Simulation summary

mBEEF run on CdLaAg2 (R-3m) finished: formation energy = -0.33 eV/atom
HSE06+BSE run on Ca₂AlTaO₆ (R3̄, No. 148) finished: binding energy of the lowest direct exciton = 1.251 eV, energy of the lowest bright exciton = 4.991 eV, refractive index at 589 nm with excitons = 2.071
PET-OMAD-S (machine-learned potential) run on In₄AlP₄Sb (Imm2, No. 44), under uniaxial strain of -0.75% in the [010] direction finished: energy relative to the unstrained cell = 0.297 meV/atom, uniaxial stress, positive in tension = -0.506 GPa
r²SCAN run on RhPdCu6 (P4/mmm), on the lattice of RhNiCu6 finished: resistivity at 300 K = 6.1 μΩ cm
HLE17 run on NaCrTiS₄ (Cm, No. 8) finished: magnetic moment = 0.43 μB/atom
HSE06 run on SnSi3 (Pmmn) finished: lattice constant a = 4.031 Å, lattice constant b = 8.075 Å, lattice constant c = 5.735 Å, density = 3.611 g/cm³, mean distance to the nearest neighbour = 2.401 Å, shortest distance from Sn to its first shell of neighbours = 2.559 Å
LDA run on Ag₅Sn (R32, No. 155) (remark: without LO-TO splitting) finished: highest zone-center phonon = 186 cm-1
GGA-PBEsol run on ilmenite-type lithium niobate, applied [11̄00]–[112̄0] shear of +1.5% finished: lowest optical phonon at the zone centre (negative if imaginary) = 167.8 cm⁻¹